Calculations on a vacancy–beryllium defect pair (V_Ga–Be_Ga) in hexagonal GaN (charge -2, spin 1, about C1 symmetry, nucleus: Ga with 4 N at 1.92 to 1.95 Å, 3.94 Å from the atom with the most spin) with PBEsol on HSE06 geometries (remark: the isotropic part lacks core polarization) yield a ⁶⁹Ga isotropic hyperfine coupling of -38.2 MHz and a dipolar hyperfine coupling T(⁶⁹Ga) (A∥ = A_iso + 2T) of 1.52 MHz.

Calculations on the reaction O-H* + InMe3 → O-InMe2* + CH4 (first ligand exchange) on AlN(10-10) surface terminated by one OH per top-layer Al and one H per top-layer N (periodic surface cell, 0.93 nm²) with HSE06-D3(BJ)//r2SCAN+rVV10 (remark: r2SCAN+rVV10 missed its lab check on barriers) yield an Ea from the adsorbed state of 0.67 eV, a saddle-point energy relative to the separated reactants of -0.37 eV, a reverse barrier from the adsorbed products of 1.61 eV and an Ea,overall incl. desorption (largest energy increase from any state to a later one) of 0.67 eV.